Calculated properties

Task: estimate the r2SCAN result for Mg at the C position (Mg_{C}) in beta-silicon carbide (charge +1, 1 unpaired electron, Mg relaxed off the site, like an interstitial beside a vacancy) (remark: rough, as its electronic state depends on the k-points).
Answer: on-site IFC of Mg (softest axis) 11.6 eV/Å², on-site force constant of Mg along the intermediate principal axis 19.9 eV/Å² and on-site IFC of Mg (stiffest axis) 21.5 eV/Å²

Task: estimate the r2SCAN+rVV10 result for the reaction H2O(g) → OH* + H* (dissociative adsorption; OH goes to the In atom and H to the As atom) at two bonded surface atoms (bare In and bare As) on clean InAs(110) (1.57 nm² cell).
Answer: length of the newly formed O-In bond in the product 2.01 angstrom and length of the newly formed H-As bond in the product 1.52 angstrom

Task: estimate the HSE06 on r2SCAN geometries result for an In atom (bonded to 6 O at 2.10 to 2.32 Å) in amorphous In-Ga-Zn-O (In:Ga:Zn = 1:1:2) (defect-free, quenched sample 8) (remark: such values missed their lab check, which had only other elements; a learned potential made the glass).
Answer: ¹¹⁵In NMR quadrupolar coupling parameter C_Q -134 MHz

Task: estimate the HSE06 on r2SCAN geometries result for a Ga atom (bonded to 4 O; 3.78 Å from the defect) at an O vacancy holding one H (charge +1; as H on metal; the missing O was bonded to 3 Ga; nearest metals Ga at 1.8 Å, Ga at 1.9 Å, Ga at 2.5 Å, Zn at 3.4 Å and Zn at 3.6 Å) in amorphous Ga-Zn-O with Ga:Zn = 1:2 (remark: such values missed their lab check; a learned potential made the glass; includes a lasting rearrangement of the glass).
Answer: ⁷¹Ga quadrupole coupling constant (C_Q) 24.6 MHz

Task: estimate the LAK on r2SCAN geometries result for a Zn atom (bonded to 4 O; 2.58 Å from the defect) at interstitial H (charge -1; as a hydroxyl; nearest metals Zn at 2.6 Å, In at 2.6 Å, Ga at 2.6 Å, Zn at 2.6 Å and Ga at 2.7 Å) in amorphous In-Ga-Zn oxide (In:Ga:Zn = 5:1:3) (remark: such values missed their lab check; a learned potential made the glass; it may ionize in a larger cell; metals trap two of the electrons, and in HSE06 such forms are almost never as stable as charge +1; includes a lasting rearrangement of the glass).
Answer: ⁶⁷Zn quadrupole coupling C_Q (eQV_zz/h) 15.0 MHz

Q: What does HSE06 ΔSCF on r2SCAN+rVV10 geometries give for a surface C atom (bonded to 3 H, and to N of the adsorbate; 0.8 Å above the adsorbate-free surface's top heavy atom) beside reacted NH3 (split into CH5N (with CH3 from the slab, with no bond to the surface) and H (on O)) on α-cristobalite SiO2(101) with 4.9 OCH3 per nm² (coverage 0.61 per nm²) (remark: its lab check passed, but had no case like this; other products may be lower)?
A: The C 1s core-level binding energy (CLBE, from the surface's pre-adsorption vacuum level, aligned to one measured peak) is 290.82 eV.

Q: What does r2SCAN+rVV10//rev-vdW-DF2 give for CHC(C)N adsorbed on Co/Si-terminated CoSi2(110) (remark: the same calculation in rev-vdW-DF2 missed its lab check)?
A: The reaction energy to form it from the gases CH4, NH3 and H2 is 4.40 eV.

Task: estimate the transition-state theory with Eckart tunneling on r2SCAN-D4//ωB97X-D3(BJ) result for the gas-phase protolysis MoOCl3 + (CH3)2NNH2 → MoO(CH3N(CH3)NH)Cl2 + HCl (remark: the same calculation in ωB97M-V missed its lab check on rates; overstated, as the saddle lies below the reactants).
Answer: log₁₀ of the rate coefficient in cm³ molecule⁻¹ s⁻¹ at 100 °C in the high-pressure limit -12.4, log₁₀ of the rate coefficient in cm³ molecule⁻¹ s⁻¹ at 200 °C in the high-pressure limit -13.2, log₁₀ of the rate coefficient in cm³ molecule⁻¹ s⁻¹ at 300 °C in the high-pressure limit -13.6 and log₁₀ of the rate coefficient in cm³ molecule⁻¹ s⁻¹ at 400 °C in the high-pressure limit -14.0

Q: What does r2SCAN molecular dynamics give for the recoil ejection of InBr from the surface of Br-for-OH exchanged (6.9 nm⁻²) reconstructed amorphous InGaZnO4 with OH (kick along the outward normal to the group InBr as a whole, which has 3 In-O and 2 In-Br bonds to the surface and whose In lies 1.83 Å below the highest atom, 1.16 nm² cell at 0 K, one trajectory after a recoil of 8.896 eV, the departing fragment being the kicked atoms with any ligands that hung on them, less any that have broken away) (remark: a learned potential made the glass)?
A: The fragment rise at 20.04 fs is 0.58 angstrom, the fragment rise at 38.04 fs is 1.05 angstrom, the fragment rise at 59.04 fs is 1.53 angstrom, the fragment rise at 83.04 fs is 2.00 angstrom, the fragment rise at 116.04 fs is 2.54 angstrom and the fragment rise at 152.04 fs is 3.02 angstrom.

Task: estimate the r2SCAN result for an additional S atom in a-MoN (mean over cells) (remark: not checked against measurements; an unconverged hop may be higher; leaves out a cell with no converged saddle; a learned potential made the glass).
Answer: zero-point correction to the activation energy of permeation (from triplet S2 gas) 0.03 eV

Q: What does LAK on r2SCAN geometries give for a Ga atom (neighbours O at 1.88, 1.89, 2.02 and 2.06 Å; H at 1.66 Å; nearest metal Zn at 3.04 Å; 1.66 Å from the defect) at interstitial H (charge -1; as H on metal; nearest metals Ga at 1.7 Å, Ga at 1.8 Å, Ga at 2.6 Å, Zn at 2.7 Å and In at 3.1 Å) in amorphous In-Ga-Zn-O (In:Ga:Zn = 1:4:1) (remark: such values missed their lab check; a learned potential made the glass; usually not the lowest form at this charge)?
A: The ⁷¹Ga quadrupole coupling constant (C_Q) is -13.3 MHz and the asymmetry ηQ of the quadrupole coupling tensor is 0.18.

Task: estimate the r2SCAN result for crystalline BAs (F-43m) containing 6.25 Mg_B impurities per hundred B sites (2.3×10²¹ cm⁻³) (periodic array of neutral dopants, at the undoped r2SCAN lattice, site symmetry -43m) (remark: not checked against measurements).
Answer: mean nearest-neighbour distance of magnesium 2.352 angstrom, Mg offset from the regular lattice position 0.00 angstrom and mean undoped-host bond length at the substitution site 2.072 angstrom

Q: What does r2SCAN-D4//ωB97X-D3(BJ) give for the gas-phase dissociative ionization e⁻ + YCl3(thf) → YCl3⁺ + THF + 2 e⁻ (thf: tetrahydrofuran) (remark: not checked against measurements)?
A: The 0 K thermochemical threshold energy is 11.88 eV.

Task: estimate the r2SCAN result for chlorine on the tellurium sublattice at the Zn-core 30° Shockley partial dislocation in zinc telluride in #216 (Burgers vector 1/6⟨112⟩, line along ⟨110⟩, glide plane (111), core structure: glide set, unreconstructed, one defect per 17.3 Å of line) (remark: this method missed its lab check in Si; includes the potential of a charged line, which depends on the cell).
Answer: segregation energy from the bulk (charge state +1) to the dislocation core (charge state -1), Fermi level at mid-gap, sign chosen so that positive means attraction 0.46 eV, Eb to the dislocation (q = +1, Eb > 0 attractive) -0.09 eV and Eb to the dislocation (q = -1, Eb > 0 attractive) 1.55 eV

Task: estimate the B3LYP-D4/C-PCM result for the second transition state in the aqueous cleavage of the Ge-O bond of Ge(OGeH3)(OH)2-OGeH3 (a cluster model of GeO2) by H2O2 (keeping its O-O bond) (3 further explicit waters, etchant at 1 mol/L, associative path; at this point: H transfer).
Answer: interatomic distance r(Ge-O) for the bond to the departing group 1.916 angstrom and imag. freq. (abs. value) 375 1/cm

Task: estimate the binary-encounter-Bethe (BEB) theory on G0W0 levels//ωB97X-D3(BJ) result for gaseous PtF5 (name: platinum pentafluoride) (remark: not checked against measurements).
Answer: maximum total electron ionization cross section σ_max 10.9 Å² and energy of the electron-impact ionisation cross-section maximum 114 eV